Calculated properties

With r2SCAN+rVV10 on r2SCAN geometries, we obtain for (0001) cleavage with Ta replacing Ru atoms at the fracture plane in ruthenium metal (P6_3/mmc) (Γ_Ta = 5.26 nm⁻² (1 per 3 primitive 2D cells), cell charge q = 0, cleaved between atomic planes spaced by 2.13 Å) (remark: not checked against measurements) a change in unrelaxed cleavage energy per Ta atom with respect to the pristine crystal of -0.22 eV, a rigid-block cohesive strength estimated at the separation of maximum traction in r2SCAN of 40.4 GPa and a relative shift of the maximum traction from the pure-crystal value, estimated at the opening of maximum traction in r2SCAN of -3.8 %.